Task: estimate the DFT (r2SCAN) result for an O-for-C substitution neighboring an O-for-C substitution (OC–OC) in 4H-SiC (polytype 4H, defect charge -1, local symmetry C1).
Answer: smallest bond length r(O–Si) at the defect centre 1.671 Å, avg. O–Si separation (2 Si neighbours, O of the defect more distant from its closest Si) 1.770 Å and net integrated spin magnetization 1 μB

Task: estimate the r2SCAN+rVV10 result for a surface O atom (bonded to Si, and to Hf of the adsorbate; 0.3 Å below the adsorbate-free surface's top heavy atom) beside the adsorbed product of the step O-Hf(NEtMe)3* + AcOH → O-Hf(NEtMe)2(OAc)* + HNEtMe (earlier: Hf(NEtMe)4 binds at O-H and loses NEtMe as HNEtMe) on α-cristobalite SiO₂(101) surface with 4.9 single silanol groups per nm² (adsorbed at an areal density of 0.61/nm²) (remark: the product may have lower forms).
Answer: bond length d(O-Si) 1.59 Å and oxygen–hafnium bond distance to the adsorbate 1.99 Å